Simulation summary

Within MACE-MPA-0+D3(BJ) (machine-learned potential), Sr2Au2MgO2Se2 in I4/mmm, #139 is found to have a formation energy of -1.71 eV/atom. Within PET-OMat-S (machine-learned potential), Sc3CoNiZn in I4/mmm is found to have a formation energy of -0.41 eV/atom. BeTe in F-43m was studied in r2SCAN, where its formation energy equals -0.47 eV/atom. Ba6MgZnS8 in R32 was studied in PBEsol, where its formation energy equals -1.86 eV/atom.